Simulation summary

- HInO2 (Pmn21), F substituting for O (4-fold site), 1 in 16: r2SCAN substitution energy 0.07 eV
- La2NP (R-3m), O substituting for N, under +1% of biaxial strain in the (0001) plane ({111} on the underlying cubic axes), 1 in 7: PBE substitution energy -3.67 eV